Simulation summary

We ran DFT-PBEsol on PbSnSSe (space group R3m, rhombohedral) and found that its lattice constant a is 4.189 Å, its lattice constant c is 20.52 Å, its density is 6.981 g/cm³, its mean distance to the nearest neighbour is 2.925 Å, its shortest distance from Sn to its first shell of neighbours is 2.886 Å and its longest distance from Sn to its first shell of neighbours is 2.969 Å.
We ran DFT-PBEsol on LaPdFeGe2 (space group F222) (-2.4% biaxial strain in the (001) plane) and found that its lattice constant a is 5.837 Å, its lattice constant b is 5.854 Å, its lattice constant c is 10.45 Å, its density is 8.302 g/cm³, its mean distance to the nearest neighbour is 2.594 Å and its shortest distance from Ge to its first shell of neighbours is 2.443 Å.
We ran r²SCAN+D3(BJ) on ReSSe (space group P-6m2, hexagonal) and found that its lattice constant a is 3.291 Å, its lattice constant c is 12.24 Å, its density is 8.597 g/cm³ and its mean distance to the nearest neighbour is 2.447 Å.
When IrWO5 (space group Amm2, orthorhombic) (biaxially strained by +0.8% in the (001) plane) is calculated with DFT (r2SCAN), the lattice constant a is 3.810 Å, the lattice constant b is 3.962 Å, the lattice constant c is 12.36 Å, the density is 8.120 g/cm³, the mean distance to the nearest neighbour is 1.904 Å and the shortest distance from O to its first shell of neighbours is 1.786 Å.